Computed values

formula & space group & case & theory & remark & ΔH$_{f}$ [eV atom⁻¹] \\
\hline
TiNbSi2 & Cmmm & - & LDA & doubtful: it includes the strain energy of another functional's geometry & -0.50 \\
LiOH & #129 & 2D sheet, 1 layer thick & PBE & doubtful: it includes the strain energy of another functional's geometry & -1.54 \\
Y2Re4SiGeC2 & Amm2 & - & optB88-vdW & doubtful: it includes the strain energy of another functional's geometry & -0.40 \\
V$_{2}$TaB$_{6}$ & #166 & - & r2SCAN & - & -0.72 \\